Simulation summary

We ran r²SCAN on a slab model of the (11-20) surface of Cu2AuLa (≈9-Å-thick layer with the outermost Au substituted by Pt, indices in the ordered crystal's lattice basis) and found that its calculated band gap is 0.00 eV.
We ran r2SCAN-L on a neutral C-site vacancy (site 1 of 6) in VSiC2 [P3m1, trigonal] (periodic cell with 48 atoms) and found that its density of states within about 0.4 eV of the Fermi level is 0.401 states/eV per atom.
We ran vdW-DF2 on an Ir atom occupying a Cr lattice site in C15 Cr2Nb (1 in every 16 substituted) and found that its substitution energy is -0.78 eV.
When a (101)-oriented surface of K3OBr [P4/mbm, tetragonal] (10.6 Å thick layer) is calculated with AM05 (remark: doubtful), the calculated band gap is 1.11 eV.